PBEsol on r²SCAN+rVV10 geometries run on freestanding (001)-oriented monoclinic ZrO2 (P21/c) thin film with a thickness of 2 cation layers, bare slab, in-plane cell relaxed, areas from the unrelaxed cell (remark: not checked against measurements; the film left that phase as it relaxed, and what it became depends on the search) finished: surface excess energy per unit area relative to the parent crystal, averaged over both sides = 0.756 J/m², E − E(bulk monoclinic P21/c) = 633.5 meV per cation, abs(E_vac(top face) − E_vac(bottom face)) = 0.00 eV
HSE06 run on wurtzite aluminium nitride (space group P63mc), substitutional C on the N site (remark: a charge may not be stable; the host's gap may be too narrow; not checked against measurements) finished: E(4+/3+) - E_VBM = 0.18 eV, E_CBM - E(4+/3+) = 5.41 eV, E(3+/+) - E_VBM = 0.20 eV, E_CBM - E(3+/+) = 5.40 eV
DLPNO-CCSD(T)/CBS//B3LYP-D4 plus ωB97M-V/SMD solvation run on oxidative reaction of H2O2 with the Si–H bond of the silicon model cluster Si(SiH3)2F–H in aqueous medium, stepwise oxidative pathway, 1 M etchant, 3 added explicit waters (remark: this method missed its lab check; in ωB97M-V/SMD it lies below a neighboring minimum, so is no barrier from that side) finished: relative Gibbs energy of TS1 (Si-O bond forming and H transfer, 25 °C, separated reactants taken as zero) = 50.4 kJ mol⁻¹
HSE06 ΔSCF on r²SCAN geometries run on InGaZnO4 in the amorphous state, O atom (neighbours Ga at 1.85 Å (which has 5 O), Ga at 1.89 Å (5 O), Zn at 1.92 Å (5 O); 3.03 Å from the defect) at an O vacancy holding two H (charge 0; as two H on metals; the missing O was bonded to 1 Ga and 2 Zn; nearest metals Zn at 1.5 Å, Zn at 2.7 Å, Zn at 2.8 Å, Zn at 3.5 Å and Ga at 3.5 Å) (remark: not checked against measurements; a learned potential made the glass; the structure isn't a minimum in HSE06; includes a lasting rearrangement of the glass) finished: O 1s chemical shift in binding energy, referenced to the average of all O sites in the defect-free film = -0.33 eV
HSE06 run on a Si dangling bond (backed by two O and one Si) near the interface of SiO2 on Si0.75Ge0.25(110) strained to Si, 1.4 Å into the amorphous SiO2 from interface 1, total charge -1, reaction: Si-H + H in a bond of the channel → bare Si + H2 (remark: one path at one site in one model; the bonds that change differ from those named; the products have a lower arrangement; this method missed its lab check) finished: energy of the final state relative to the neutral dangling bond alone, H2 in the gas and an electron at the conduction edge of Si0.75Ge0.25 = 0.88 eV
ωB97M-V//ωB97X-D3(BJ) run on gaseous ZrFCl3, name: trichlorofluorozirconium finished: zirconium 4d content of the orbital containing the added electron in the relaxed negative ion = 68 %, zirconium 5s content of the orbital containing the added electron in the relaxed negative ion = 12 %, chlorine 3p content of the orbital containing the added electron in the relaxed negative ion = 10 %, weight of the relaxed anion's excess-electron orbital outside the span of the occupied free-atom shells = 7 %, rms radius of the anion orbital holding the extra electron after geometry relaxation = 1.6 Å
r²SCAN + T-matrix and Boltzmann transport run on sapphire (aluminium oxide), substitutional Ir on the Al site, 1 × 10²⁰ neutral defects per cubic centimeter (remark: this method missed its lab check) finished: mean defect-induced phonon scattering rate at 2 THz = 4.0 ns⁻¹, mean defect-induced phonon scattering rate at 3 THz = 34 ns⁻¹, mean defect-induced phonon scattering rate at 4 THz = 240 ns⁻¹, mean defect-induced phonon scattering rate at 6 THz = 200 ns⁻¹, mean defect-induced phonon scattering rate at 8 THz = 120 ns⁻¹, mean defect-induced phonon scattering rate at 12 THz = 110 ns⁻¹
rev-vdW-DF2 run on WO3* dissociation to WO2* + O* at the (110) surface of tungsten finished: breaking W-O bond distance at the TS = 2.67 Å, TS imaginary mode frequency with a frozen slab (absolute value) = 24 cm⁻¹, net charge on the adsorbate at the saddle point (Bader partitioning) = -2.23 e, ZPE(TS) − ZPE(reactant state) = -0.02 eV
r2SCAN run on AuCu3-type Ga3Sc (remark: not checked against measurements) finished: (ħω_p)² = 51.3 eV²
r2SCAN run on antipolar orthorhombic (Pbca) HfO2, clamped to the polar phase's (001) plane at 0% biaxial strain, in its own lowest orientation (remark: not checked against measurements) finished: ΔE vs. polar Pca21 film = -14.4 meV per formula unit
PBEsol run on 4H-silicon carbide, C-site Mn, 4H structure, Mn relaxed from the quasi-cubic C site to an interstitial-like position next to the vacancy, defect charge +2, 3 unpaired spins (remark: from a small supercell, whose images affect the defect strongly) finished: shortest Mn–C distance among the neighbors of Mn and of its initial site = 2.04 Å, Mn–C stretching force constant for the nearest C among the neighbors of Mn and of its initial site = 7.7 eV/Å², d(Mn–C) for the 2nd–3rd closest C neighboring Mn or its starting site = 2.04 Å, longitudinal force constant between Mn and each of the 2nd to 3rd nearest C atoms neighboring it or its starting site = 7.2 eV/Å², manganese–silicon separation (3 closest Si atoms neighbouring Mn or its initial position) = 2.21 Å, Mn–Si stretching force constant for the 3 nearest Si atoms among the neighbors of Mn and of its initial site = 11.3 eV/Å²
PBEsol ΔSCF on r²SCAN geometries run on alpha-quartz silicon dioxide, substitutional C on the Si site adjacent to substitutional S on the O site, charge 0, atom: S with 1 C at 1.86 Å and 1 Si at 2.09 Å, part of the defect (remark: such values missed their lab check, which had only other elements) finished: S 2p BE shift referenced to the sulfur-on-oxygen defect with charge 0 = 0.14 eV